Calculated properties

CuAlCr4S8 (copper aluminum chromium sulfide) in F-43m, external pressure of 12 GPa / PET-OMat-S (machine-learned potential) / cell volume per atom: 15.8 Å³/atom